[DFT-r2SCAN] monoclinic Pb3S2Te [No. 12], C2/m order: calculated bandgap energy = 0.78 eV
[DFT (LDA)] monoclinic C8H8I4 [No. 14], +3% uniaxial strain along [010]: calculated bandgap energy = 2.38 eV
[M06-SX] CsVCl3 [P63/mmc], +1.5% biaxial strain in the (0001) plane (remark: doubtful: the run may have ended in a false, metastable or unconverged electronic or spin state): calculated bandgap energy = 0.00 eV
[DFT-r2SCAN] Sr2Co2CP2 [C2/m]: calculated bandgap energy = 0.00 eV
[DFT-PBEsol] tetragonal ZrSn2 [No. 141]: calculated bandgap energy = 0.00 eV
[DFT-HSE06] orthorhombic KAlO2, -0.8% biaxial strain in the (001) plane: calculated bandgap energy = 5.94 eV
[DFT-HSE06] hcp Al [P63/mmc], +0.8% uniaxial strain along [0001]: calculated bandgap energy = 0.00 eV; vs expt.: unstrained Al (Fm-3m): band gap = 0 eV (a metal, no gap)
[DFT-r2SCAN] monoclinic Tl2HgSnS4 [No. 5], on the lattice of Cs2HgSnS4: calculated bandgap energy = 1.99 eV